Computed values

## a-Al₂O₃ (7.2 OH/nm²), H2 adsorbed on a full inhibitor layer of isopropanol (bound by iPrOH + OH* → C3H7O* + H2O; 3.6 per nm²), 1.11 nm² cell, gas at 10 Pa
transition-state theory on rev-vdW-DF2//r2SCAN+rVV10 results
remark: r2SCAN+rVV10 missed its lab check on layers' densities and losses; one patch of a glass that a learned potential made; the slab has a lower form
log10 of the equilibrium fractional coverage by the intact molecule, ignoring reactions (250 °C): -9.0

## amorphous SiO2 with 4.1 OH per nm², tricarbonyl(trimethylenemethane)ruthenium adsorbed on a full inhibitor layer of 2,2,6,6-tetramethyl-3,5-heptanedione (enol) (bound by Hthd + OH* → C11H19O2* + H2O; 1.4 per nm²), 1.45 nm² cell, gas at 10 Pa
transition-state theory on optB88-vdW//r2SCAN+rVV10 results
remark: not checked against measurements; one patch of a glass that a learned potential made; the reference layer relaxed to a lower form; the slab has a lower form; with estimated vibrations
log10 of the equilibrium fractional coverage by the intact molecule, ignoring reactions (250 °C): -7.2

## bare Cu(111), tetrakis(tert-butoxo)hafnium adsorbed on a full inhibitor layer of butanethiol (bound by BuSH → C4H9S* + ½ H2; 6.1 per nm²), less one molecule per cell,, 1.48 nm² cell, gas at 10 Pa
transition-state theory on optB88-vdW//r2SCAN+rVV10 results
remark: not checked against measurements; with estimated vibrations
log10 of the equilibrium fractional coverage by the intact molecule, ignoring reactions (250 °C): -6.1

## bare ruthenium(0001), (ethylcyclopentadienyl)(pyrrolyl)ruthenium adsorbed on a full inhibitor layer of bis(dimethylamino)dimethylsilane (bound by SiMe2(NMe2)2 → SiC6H17N2* + ½ H2; 1.9 per nm²), 1.57 nm² cell, gas at 10 Pa
transition-state theory on r2SCAN+rVV10 results
remark: not checked against measurements; it binds more strongly between the inhibitors; rates may be too high at low temperature; with estimated vibrations
log10 of the equilibrium fractional coverage by the intact molecule, ignoring reactions (250 °C): -7.5

## amorphous Si₃N₄ with surface densities of 4.3 NH₂ and 4.3 NH per nm², (diethylamino)trimethylsilane adsorbed, 1.16 nm² cell, gas at 10 Pa
transition-state theory on rev-vdW-DF2//r2SCAN+rVV10 results
remark: not checked against measurements; one patch of a glass that a learned potential made; the slab has a lower form
log10 of the equilibrium fractional coverage by the intact molecule, ignoring reactions (250 °C): -8.0

## bare W(110), tetrakis(dimethylamido)hafnium adsorbed on a full inhibitor layer of 1,2,4-triazole (bound by triazole → C2H3N3*; 2.7 per nm²), 1.48 nm² cell, gas at 10 Pa
transition-state theory on rev-vdW-DF2//r2SCAN+rVV10 results
remark: not checked against measurements; with estimated vibrations
log10 of the equilibrium fractional coverage by the intact molecule, ignoring reactions (250 °C): -7.8

## adsorbate-free Si(100) with p(2×2) dimer buckling, PH3 adsorbed, 1.18 nm² cell, gas at 10 Pa
transition-state theory on HSE06-D3(BJ)//r2SCAN+rVV10 results
remark: not checked against measurements
log10 of the equilibrium fractional coverage by the intact molecule, ignoring reactions (250 °C): 0.0

## pristine TiN(100), RuO4 adsorbed on a full inhibitor layer of ethanethiol (bound by EtSH → C2H5S* + ½ H2; 5.0 per nm²), 1.78 nm² cell, gas at 10 Pa
transition-state theory on optB88-vdW//r2SCAN+rVV10 results
remark: not checked against measurements; the adsorbed precursor is ionized, so this holds only at about one per cell; with estimated vibrations
log10 of the equilibrium fractional coverage by the intact molecule, ignoring reactions (250 °C): -5.2

## a-Ta₂O₅ (4.7 OH/nm²), MoCl5 adsorbed on a full inhibitor layer of acetylacetone (enol) (bound by Hacac + OH* → C5H7O2* + H2O; 3.1 per nm²), 1.27 nm² cell, gas at 10 Pa
transition-state theory on optB88-vdW//r2SCAN+rVV10 results
remark: not checked against measurements; one patch of a glass that a learned potential made; the slab has a lower form; with estimated vibrations
log10 of the equilibrium fractional coverage by the intact molecule, ignoring reactions (400 °C): -5.2

## bare molybdenum(110), trimethylamine adsorbed, 1.12 nm² cell, gas at 10 Pa
transition-state theory on r2SCAN+rVV10 results
log10 of the equilibrium fractional coverage by the intact molecule, ignoring reactions (250 °C): -0.4

## bare platinum(111), HfCl4 adsorbed on a full inhibitor layer of bis(dimethylamino)dimethylsilane (bound by SiMe2(NMe2)2 → SiC6H17N2* + ½ H2; 1.2 per nm²), 1.67 nm² cell, gas at 10 Pa
transition-state theory on optB88-vdW//r2SCAN+rVV10 results
remark: not checked against measurements; with estimated vibrations
log10 of the equilibrium fractional coverage by the intact molecule, ignoring reactions (250 °C): 0.0

## Cl-terminated Si₀.₅Ge₀.₅(100)-(2×1) (one Cl per dimer atom), methylsilane adsorbed, 1.22 nm² cell, gas at 10 Pa
transition-state theory on rev-vdW-DF2//r2SCAN+rVV10 results
remark: not checked against measurements; one random arrangement of the alloy
log10 of the equilibrium fractional coverage by the intact molecule, ignoring reactions (250 °C): -9.2

## amorphous WO3 with 4.1 OH per nm² (a model of tungsten's native oxide), HfCl4 adsorbed on a full inhibitor layer of (dimethylamino)trimethylsilane (bound by SiMe3(NMe2) + H* → SiC3H9* + C2H7N; 2.7 per nm²), 1.46 nm² cell, gas at 10 Pa
transition-state theory on rev-vdW-DF2//r2SCAN+rVV10 results
remark: not checked against measurements; one patch of a glass that a learned potential made; with estimated vibrations
log10 of the equilibrium fractional coverage by the intact molecule, ignoring reactions (250 °C): -10.1

## wz-CoO(0001) with 5.7 bridging OH nm⁻², as a model of the native oxide on cobalt, bis(ethylcyclopentadienyl)ruthenium adsorbed on a full inhibitor layer of acetylacetone (enol) (bound by Hacac + OH* → C5H7O2* + H2O; 2.8 per nm²), less one molecule per cell,, 1.40 nm² cell, gas at 10 Pa
transition-state theory on HSE06-D3(BJ)//r2SCAN+rVV10 results
remark: not checked against measurements; with estimated vibrations
log10 of the equilibrium fractional coverage by the intact molecule, ignoring reactions (250 °C): -6.8

## a-HfO₂ (6.7 OH/nm²), HfCl4 adsorbed on a full inhibitor layer of CF3COOH (bound by CF3COOH + OH* → C2O2F3* + H2O; 4.2 per nm²), less one molecule per cell,, 1.19 nm² cell, gas at 10 Pa
transition-state theory on optB88-vdW//r2SCAN+rVV10 results
remark: not checked against measurements; one patch of a glass that a learned potential made; with estimated vibrations
log10 of the equilibrium fractional coverage by the intact molecule, ignoring reactions (250 °C): -6.3

## a-InGaZnO₄ (6.9 OH/nm²), MoO2Cl2 adsorbed on a full inhibitor layer of (dimethylamino)trimethylsilane (bound by SiMe3(NMe2) + H* → SiC3H9* + C2H7N; 3.4 per nm²), less one molecule per cell,, 1.16 nm² cell, gas at 10 Pa
transition-state theory on r2SCAN+rVV10 results
remark: not checked against measurements; one patch of a glass that a learned potential made; the slab has a lower form; with estimated vibrations
log10 of the equilibrium fractional coverage by the intact molecule, ignoring reactions (400 °C): -3.2